DFT results

According to PBE0-D3(BJ), the gas-phase reaction LaCl3 + H2O → LaCl2(OH) + HCl (remark: not checked against measurements) has a reaction enthalpy at 298 K of 44.8 kJ/mol and a reaction entropy at 298 K and 1 bar of 7 J/(mol K).

According to r²SCAN with semicore states, an O atom (bonded to 2 Ga and 1 Zn at 1.82 to 1.92 Å) in amorphous In-Ga-Zn oxide (In:Ga:Zn = 2:1:2) (defect-free, quenched sample 1) (remark: such values missed their lab check; a learned potential made the glass) has a quadrupole coupling C_Q of ¹⁷O of 5.42 MHz.

According to DFT (PBEsol), the band of the Hf-Cl stretch of Cl bonded to Hf (one mode per cell) at the reacting site after the step HfCl4 → HfCl3* + Cl* on m-HfO2(-111) surface without adsorbates (slab model with a cell area of 1.3 nm²) (remark: not checked against measurements; the product may have lower forms; rough, from few k-points) has an infrared intensity (per cell, summed over both in-plane directions) of 77 km/mol.

According to rev-vdW-DF2, the reaction NH3* + F* → NH2* + HF* on Mo(111) has a N-H distance in the transition state (breaking bond) of 2.14 Å, a H-F distance in the transition state (forming bond) of 0.98 Å, a magnitude of the transition state's imaginary frequency (rigid slab) of 329 cm-1, a net Bader charge on the adsorbate in the transition state of -0.62 e and a zero-point correction to the forward barrier of -0.09 eV.

According to CCSD(T)//ωB97X-D3(BJ), the gas-phase dissociative ionization e⁻ + InH2(iPr) → InH(iPr)⁺ + H + 2 e⁻ (remark: not checked against measurements) has a thermochemical threshold energy at 0 K of 9.04 eV.

At the rev-vdW-DF2 level, Cl on an outer site of N in free-standing monolayer MoSi2N4 (remark: such values missed their lab check) shows a transition level above valence band (0/-1) of 1.39 eV, a transition level below conduction band (0/-1) of 0.37 eV and a transition level relative to the vacuum level (0/-1) of -4.19 eV.

According to LAK + a Boltzmann-Landauer line model, a polycrystalline bcc W interconnect line with a 2 nm nonconducting liner (trench twice as deep as wide, 295 K, diffuse walls, grains as long as the conductor is wide) (remark: not checked against measurements; some of the line model's inputs missed their lab checks) has a resistance per length (10 nm wide trench) of 4440 Ω/μm, a resistance per length (15 nm wide trench) of 948 Ω/μm, a resistance per length (20 nm wide trench) of 362 Ω/μm and a resistance per length (50 nm wide trench) of 25.5 Ω/μm.

At the PBEsol ΔSCF on r²SCAN+rVV10 geometries level, a surface Ru atom (bonded to 9 Ru, and to Ta of the adsorbate; level with the adsorbate-free surface's top heavy atom) beside intact adsorbed TaF5 on clean Ru(0001) surface (adsorbed at a surface density of 0.99 × 10¹⁴ per cm²) (remark: its lab check passed, but had no case like this) shows a core-level Ru 3d5/2 binding energy (from the Fermi level, calibrated to one measured line) of 279.50 eV and a core-level Ru 3d5/2 binding-energy shift (relative to the substrate's own line) of -0.49 eV.

At the r²SCAN+rVV10 level, the reaction HfCp(NMe2)3 → Hf(C5H5)(NMe2)2* + NMe2* (HfCp(NMe2)3 = (cyclopentadienyl)tris(dimethylamido)hafnium) at a full inhibitor layer of CF3COOH (bound by CF3COOH → C2O2F3* + ½ H2; 6.1 per nm²) on clean Cu(111) surface (1.48 nm² periodic slab model) (remark: not checked against measurements; a lower path may exist; from a constrained structure, not a true saddle; the adsorbed precursor is ionized, so this holds only at about one per cell; the inhibitors move aside, over an unknown barrier) shows an activation barrier (from the adsorbed state) of 5.74 eV.

According to LAK on r²SCAN geometries, an In atom (with a share of the trapped electrons; neighbours O at 2.06, 2.11, 2.22 and 2.36 Å; nearest metal In at 2.72 Å; 3.79 Å from the defect) at interstitial H (charge -1; as a hydroxyl; nearest metals Zn at 2.4 Å, Ga at 2.5 Å, Zn at 3.0 Å, In at 3.2 Å and Ga at 3.3 Å) in amorphous In-Ga-Zn oxide (In:Ga:Zn = 4:2:3) (remark: such values missed their lab check, which had only other elements; a learned potential made the glass; it may ionize in a larger cell; metals trap two of the electrons, and in HSE06 such forms are almost never as stable as charge +1; includes a lasting rearrangement of the glass) has a quadrupole coupling C_Q of ¹¹⁵In of -213 MHz and a field-gradient asymmetry η of 0.82.

According to HSE06 hybrid DFT, an O vacancy occupied by a single H atom in amorphous In-Ga-Zn-O (In:Ga:Zn = 1:1:2) (N = 3 sites, environment 2 In + 2 Zn, mean) (remark: a learned potential made the glass; not checked against measurements) has a lowest single-hop barrier (charge +1, H moves among the metals) of 2.11 eV.

At the r2SCAN meta-GGA level, an In atom (with a share of the trapped electrons; neighbours O at 2.07, 2.21, 2.31 and 2.58 Å; nearest metal Ga at 2.70 Å; 2.06 Å from the defect) at an O vacancy holding one H (charge -1; as H on metal; the missing O was bonded to 4 In; nearest metals In at 2.1 Å, In at 2.3 Å, In at 2.3 Å, In at 2.6 Å and Ga at 3.1 Å) in amorphous In-Ga oxide (In:Ga = 1:1) (remark: such values missed their lab check, which had only other elements; a learned potential made the glass; it may ionize in a larger cell; metals trap two of the electrons, and in HSE06 such forms are almost never as stable as charge +1) shows a quadrupole coupling C_Q of ¹¹⁵In of -354 MHz and a field-gradient asymmetry η of 0.08.

According to r²SCAN with semicore states, an In atom (bonded to 6 O at 2.02 to 2.36 Å) in amorphous In-Ga oxide (In:Ga = 3:1) (defect-free, quenched sample 1) (remark: such values missed their lab check, which had only other elements; a learned potential made the glass; the sign means little, as η is near 1) has a quadrupole coupling C_Q of ¹¹⁵In of 260 MHz.

According to RPBE on r²SCAN+rVV10 geometries, one Ir atom on free-standing graphene with a divacancy whose 4 rim atoms are replaced by O (remark: not checked against measurements; a trap on the path costs more to leave) has a barrier to pass through the sheet from where it lands of 0.69 eV.

According to RPBE, interstitial N at the metastable form of the coincidence interface of tetragonal MoSi2(110) with O-terminated α-quartz SiO2(0001) (1 solute per 1.59 nm², 9:7 surface unit cell match, twist angle 19°, SiO2 strain 4.4% and 4%) (remark: the same calculation in r2SCAN missed its lab check; an idealized interface, with no sites tried inside the SiO2; the partner has distorted; the clean interface may be only metastable; the conductor would break within itself first; the fracture surfaces are metastable; the bare oxygen-rich face may have a lower form) has a Rice-Wang change in the work of separation per solute atom (negative if embrittling) (solute on the MoSi2 fracture surface) of 0.32 eV.

According to PBEsol (partly with r²SCAN force constants) + T-matrix and Boltzmann transport, a Mo-for-Zn substitution (Mo_Zn) in wurtzite zinc monoxide (P63mc) (defect charge +4, concentration 1e20 cm⁻³, carrier-phonon scattering not included) (remark: the same calculation in r2SCAN missed its lab check on dopants that give free carriers; the change in the bonds probably reaches beyond the atoms calculated; rough, as a distortion around the defect is nearly unstable) has a mean phonon-defect scattering rate from the mass change alone (1.5 THz) of 0.29 ns⁻¹, a mean phonon-defect scattering rate from the mass change alone (2 THz) of 1.4 ns⁻¹, a mean phonon-defect scattering rate from the mass change alone (3 THz) of 11 ns⁻¹ and a mean phonon-defect scattering rate from the mass change alone (4 THz) of 8.2 ns⁻¹.

According to r²SCAN+rVV10, indium-doped wurtzite GaN (16.7% of cation sites) (film orientation (0001), +3% biaxial strain, Ga40In8N48 simulation cell, one quasi-random structure) (remark: not checked against measurements) has an electromechanical coupling kt² of 5.1 %.

According to CCSD(T)//ωB97X-D3(BJ), the gas-phase ion-pair formation e⁻ + Hmmp → (CH3)2COH⁺ + CH2OMe⁻ (rearranged) + e⁻ (parent molecule: 1-methoxy-2-methyl-2-propanol) (remark: not checked against measurements) has a thermochemical threshold energy at 0 K of 7.97 eV.

At the DFT-LDA level, polar orthorhombic (Pca21) Hf0.5Zr0.5O2 with W on 6.25% of the cation sites and compensating vacancies on 3.12% of the cation sites (stress-free, one quasi-random Zr15Hf14W2O64 cell, uniform polarization reversal with the polar and spacer layers swapping roles) (remark: not checked against measurements) shows an energy of the reversed state relative to the start, with the dopants left in place of 8.2 meV per formula unit and a spontaneous polarization (half the charge switched along c) of 59.6 μC/cm².

At the LAK on r²SCAN geometries level, an O atom (neighbours Ga at 1.91 Å (which has 4 O), In at 2.21 Å (4 O), In at 2.33 Å (6 O), In at 2.42 Å (6 O); 1.95 Å from the defect) at an O vacancy (charge +2; the missing O was bonded to 3 In and 1 Zn; nearest metals In at 2.2 Å, Zn at 2.3 Å, In at 2.4 Å, In at 2.6 Å and Ga at 3.1 Å) in amorphous InGaZnO4 (a-InGaZnO4) (remark: such values missed their lab check; a learned potential made the glass; the sign means little, as η is near 1) shows a quadrupole coupling C_Q of ¹⁷O of -1.39 MHz and a field-gradient asymmetry η of 0.92.

According to r2SCAN meta-GGA, the hcp Ru(0001) / 1 atomic plane of hcp Ti(0001) / hcp Ru(0001) junction (stack listed bottom to top, 16:13:16 surface unit cells, maximum strain 1.5%, twist between close-packed rows of successive crystals 14° then 14°) (remark: an idealized interface) has an interlayer spacing (between the Ti and the upper Ru) of 2.14 Å and a shortest Ti-Ru distance (between the Ti and the upper Ru) of 2.37 Å.

At the r²SCAN+rVV10//rev-vdW-DF2 level, AlCl3 on the Al/Ir-terminated (110) surface of IrAl (remark: the same calculation in rev-vdW-DF2 missed its lab check) shows an adsorption energy (negative if bound) of -2.29 eV and a formation energy (against Al(s), HCl(g) and H2(g)) of -5.41 eV.

At the optB88-vdW//rev-vdW-DF2 level, the reaction TiCp(NH)* → TiCpN* + H* on N/Ti-terminated TiN(100) (remark: this method puts whole depositions too far uphill) shows a reaction energy (each species adsorbed separately) of 0.93 eV.

At the HSE06 hybrid DFT level, an Ag-for-In substitution (Ag_In) in c-diindium trioxide (Wyckoff position 24d, coordinated by 6 O at an average distance of 2.19 Å) (remark: a charge may not be stable; the carriers may be the host's own) shows a highest stable charge of 2 e.